Computed values

Task: estimate the GGA-PBEsol result for hexagonal Sn₂Te (P6₃/mmc).
Answer: ρλ figure of merit for c-axis transport 18.17 10⁻¹⁶ Ω m²

Task: estimate the GGA-PBEsol result for tetragonal Mo₃Nb₂Ta (P4/mmm) (at the lattice parameters of TaW₂Mo₃).
Answer: ρλ figure of merit for c-axis transport 7.079 10⁻¹⁶ Ω m²

Task: estimate the GGA-PBEsol result for tetragonal Ag₂CuMg₃ (P4/mmm).
Answer: ρλ figure of merit for c-axis transport 9.771 10⁻¹⁶ Ω m²

Q: What does r²SCAN give for Sc3Pd2Ni (P4/mmm)?
A: The ρλ figure of merit for c-axis transport is 9.003 10⁻¹⁶ Ω m².

Task: estimate the GGA-PBEsol result for hexagonal InPtTi (P6₃/mmc).
Answer: ρλ figure of merit for c-axis transport 5.114 10⁻¹⁶ Ω m²

Task: estimate the GGA-PBEsol result for BaIr2Si2 (I4/mmm).
Answer: ρλ figure of merit for c-axis transport 18.61 10⁻¹⁶ Ω m²

Q: What does r²SCAN give for rhombohedral Au₂Sc₂C (R3̄m)?
A: The ρλ figure of merit for c-axis transport is 31.43 10⁻¹⁶ Ω m².

Task: estimate the r²SCAN result for Au2Ga2Sn (P-3m1).
Answer: ρλ figure of merit for c-axis transport 8.330 10⁻¹⁶ Ω m²

Task: estimate the r²SCAN result for tetragonal AgPd₃ (I4/mmm).
Answer: ρλ figure of merit for c-axis transport 10.53 10⁻¹⁶ Ω m²

Task: estimate the GGA-PBEsol result for trigonal MoTi₃Si₂ (P3̄m1) (at the lattice parameters of Ti₃MoAl₂).
Answer: ρλ figure of merit for c-axis transport 10.58 10⁻¹⁶ Ω m²

Task: estimate the GGA-PBEsol result for hexagonal AlMo₂ (P6₃/mmc).
Answer: ρλ figure of merit for c-axis transport 9.757 10⁻¹⁶ Ω m²

Q: What does GGA-PBEsol give for tetragonal Al₄CuW (P4/mmm)?
A: The ρλ figure of merit for c-axis transport is 15.47 10⁻¹⁶ Ω m².

Q: What does r²SCAN give for tetragonal GaAu₂AlBa (I4̄m2)?
A: The ρλ figure of merit for c-axis transport is 23.13 10⁻¹⁶ Ω m².

Q: What does r²SCAN give for Zr2Zn2GaSn (P-6m2)?
A: The ρλ figure of merit for c-axis transport is 9.261 10⁻¹⁶ Ω m².

Task: estimate the r²SCAN result for tetragonal GaNi₂Zr₃ (P4/mmm).
Answer: ρλ figure of merit for c-axis transport 20.98 10⁻¹⁶ Ω m²

Q: What does r²SCAN+D3(BJ)-ATM give for tetragonal AuTa₂Zr₂ (I4/mmm)?
A: The ρλ figure of merit for c-axis transport is 12.40 10⁻¹⁶ Ω m².

Task: estimate the GGA-PBEsol result for α-scandium.
Answer: ρλ figure of merit for c-axis transport 5.048 10⁻¹⁶ Ω m²

Q: What does r²SCAN give for trigonal Sc₂YS₃ (P3̄m1)?
A: The ρλ figure of merit for c-axis transport is 9.541 10⁻¹⁶ Ω m².

Q: What does r²SCAN give for tetragonal GaIr₃V₂ (P4/mmm)?
A: The ρλ figure of merit for c-axis transport is 11.68 10⁻¹⁶ Ω m².

Task: estimate the GGA-PBEsol result for tetragonal InAgSn (P4/nmm).
Answer: ρλ figure of merit for c-axis transport 20.79 10⁻¹⁶ Ω m²

Q: What does r²SCAN give for tetragonal SnZn₂AuBa (I4mm)?
A: The ρλ figure of merit for c-axis transport is 18.55 10⁻¹⁶ Ω m².

Task: estimate the r²SCAN result for tetragonal NiTiSi (P4/nmm) (at the lattice parameters of ZrNiSi).
Answer: ρλ figure of merit for c-axis transport 39.84 10⁻¹⁶ Ω m²

Q: What does r²SCAN give for tetragonal W₂V₂CN (I4̄m2)?
A: The ρλ figure of merit for c-axis transport is 12.33 10⁻¹⁶ Ω m².

Task: estimate the r²SCAN result for trigonal In₂CaSi₂ (P3̄m1).
Answer: ρλ figure of merit for c-axis transport 101.9 10⁻¹⁶ Ω m²

Q: What does r²SCAN give for hexagonal Al₃Ni₂La (P6/mmm)?
A: The ρλ figure of merit for c-axis transport is 12.56 10⁻¹⁶ Ω m².

Q: What does GGA-PBEsol give for Zr3Mo2 (R-3m)?
A: The ρλ figure of merit for c-axis transport is 7.319 10⁻¹⁶ Ω m², the ν_VRH is 0.338, the v_L (polycrystal) is 5.009 km/s, the aggregate shear-wave velocity V_S is 2.480 km/s and the Debye temperature from elastic constants is 310.8 K.

Task: estimate the r²SCAN result for tetragonal CuCd₂ (P4/mmm).
Answer: ρλ figure of merit for c-axis transport 10.82 10⁻¹⁶ Ω m²